First-principles data

[DD-PBE0 on HSE06 geometries] wurtzite GaN in P6_3mc, Mn-Li pair (Mn_{Ga}–Li_{Ga}), charge -2, spin 2, about Cs symmetry, nucleus: Ga with 4 N at 1.92 to 1.96 Å, 3.2 Å from the atom with the most spin, mean of 2 alike (remark: the isotropic part lacks core polarization): isotropic ⁶⁹Ga hyperfine coupling a = 11.6 MHz, axial ⁶⁹Ga hyperfine coupling b (A∥ = a + 2b) = 0.78 MHz